Ge₂TeSe₃ (space group C2, no. 5) / r2SCAN+rVV10 / magnetization M 0.00 Bohr magnetons per atom
V₄KS₈ (space group R3m, no. 160) / r²SCAN (remark: the magnetic order is undecided) / magnetization M 0.38 Bohr magnetons per atom
Ti₄ScN₄ (space group C2/m, no. 12) / PBEsol / magnetization M 0.00 Bohr magnetons per atom
SrPtTe (space group P213) / r²SCAN / magnetization M 0.00 Bohr magnetons per atom
Ti₉C₆Bi₂ (space group C2/m, no. 12) / r²SCAN / magnetization M 0.00 Bohr magnetons per atom
Cs16Li16Co7O29(BO3) (space group P1) / r2SCAN+U (remark: the magnetic order is undecided) / magnetization M 0.08 Bohr magnetons per atom
Os₃Y₂Si₅ (space group Pnnm, no. 58) / r²SCAN / magnetization M 0.00 Bohr magnetons per atom
Ca2VN3 (space group C2/c) / r²SCAN / magnetization M 0.00 Bohr magnetons per atom
ScFeTe (space group F4̄3m, no. 216) / r²SCAN / magnetization M 0.33 Bohr magnetons per atom
Co3Ni2Ir (space group Amm2) / r²SCAN / magnetization M 1.32 Bohr magnetons per atom
YbSbSe₃ (space group P2₁/c, no. 14) / r2SCAN+D4 (remark: the magnetic order is undecided) / magnetization M 0.00 Bohr magnetons per atom
V₆Mg₄Ca₅O₂₄ (space group I4₁22, no. 98) / HSE06 / magnetization M 0.00 Bohr magnetons per atom